NH2/NH-terminated β-Si3N4(0001) (6.0 NH2 nm⁻², 6.0 NH nm⁻²), band of the antisymmetric C-H stretch of CH3 bonded to C (12 modes per cell) at the reacting site after the step N-H* + Mo(NtBu)2(NMe2)2 → N-Mo(NtBu)2(NMe2)* + HNMe2, 1.5 nm² cell | r²SCAN+rVV10 (remark: not checked against measurements; the product may have lower forms) | infrared intensity (per cell, field normal to the surface) 55 km/mol